Computed values

Sc6ZnSe5 (space group C2/m) / PBEsol / DOS near EF (about ±0.4 eV) 0.443 states/eV per atom
trirutile zinc tantalate (001) surface, 18.3 Å film / AM05 / ionization potential 6.87 eV
Ti2TaNi2Al5 (100) surface (space group P4/mbm, No. 127), 8.6 Å film / PBEsol / DOS near EF (about ±0.2 eV) 0.510 states/eV per atom
NbMoRuC (space group P-6m2), (11-20) surface, 7.5 Å film / PET-MAD-S 1.6 (machine-learned potential) / surface energy γ 2.75 J/m²
Ca3Ag2Zn (space group P4/mmm), Sc substituting for Ca (next to 4 Ag and 4 Zn), 1 in 12 / PBEsol / substitution energy E_sub -0.12 eV
CaMgNbN3 (space group C2) / PBEsol (remark: doubtful: the cell and its end members may not have kept one structure) / enthalpy of mixing ΔH_mix from the C2/c end members Ca2NbN3 and Mg2NbN3 61.33 meV per atom
In2GaAlSb4 (space group P-4m2), neutral Al vacancy, 32-atom cell, from the pure elements / rev-vdW-DF2 (remark: doubtful: it includes the strain energy of another functional's geometry) / defect formation enthalpy ΔHf 1.60 eV
Mo10Si5P (space group I422), Sb substituting for Si (next to 8 Mo and 2 P), 1 in 15 / optPBE-vdW / DOS near EF (about ±0.4 eV) 0.731 states/eV per atom